DFT results

uncovered Ru(0001) compared with a SiOCH surrogate, methylated amorphous SiO$_{2}$ carrying 2.8 Si-bound CH$_{3}$ and 1.4 OH per nm², initial uptake of (1,3-cyclohexadiene)(p-cymene)ruthenium after the inhibitor acetic acid (100 Pa; a full layer wherever it stays), partial pressure of the precursor: 10 Pa | transition-state theory on optB88-vdW//r2SCAN+rVV10 (no better than guessing on published processes) (remark: r2SCAN+rVV10 missed its lab check on sticking probabilities; first steps on ideal surfaces, not a film's selectivity; one patch of a glass that a learned potential made; the slab may have a lower form; this approach missed its lab check on selectivity; uptake on Ru(0001) is rough; uptake on SiOCH is rough) | log10 of the relative uptake rate on Ru(0001) versus SiOCH at 150 °C: -17.8 | log10 of the relative uptake rate on Ru(0001) versus SiOCH at 250 °C: -13.5